DFT results

According to rev-vdW-DF2, the band of the rock of CH3 bonded to Si (the highest in wavenumber of 3 such; 2 modes per cell) at the reacting site after the step O-H* + SiMe3(OMe) → O-SiMe2(OMe)* + CH4 on Q³ α-cristobalite SiO2(101) surface (4.9 SiOH nm⁻²) (1.6 nm² supercell) (remark: not checked against measurements; the product may have lower forms) has an out-of-plane IR intensity per cell of 21 km/mol.
At the HSE06 level, the complex formed by Ca incorporated on the Hf sublattice and S incorporated on the O sublattice (Ca_{Hf}–S_{O}) in monoclinic hafnium oxide (P21/c) (lowest-energy structure taken separately for each charge) (remark: not checked against measurements) shows a relaxation volume at charge +2, Fermi level at the top of the valence band of 15.7 Å³, a ΔV_rel (q = +2, E_F = E_C) of 15.8 Å³, a slope of defect formation energy vs. (001) biaxial tensile strain, charge state +2, Fermi level at VBM of -341 meV/% and a strain derivative of the defect formation energy under uniaxial tension along [100], charge state +2, Fermi level at the VBM of -114 meV/%.
According to rev-vdW-DF2, NH3 adsorbed on CO-precovered Ru(0001) with 9.8 CO per nm² (1.02 nm² surface supercell) has a smallest bond length between N of the adsorbate and Ru of the surface of 2.21 Å and a N–H bond length in the adsorbate of 1.03 Å.